formula  symmetry  theory  electronic contribution to the dielectric constant  frequency of the lowest-lying optic mode at the zone centre [1/cm]  top of the phonon spectrum at Γ with the LO–TO correction applied [1/cm]
Ba₇C₆CaN₂₀O₁₅Si₁₂Sr  No. 1  PBE0  3.00  16  2336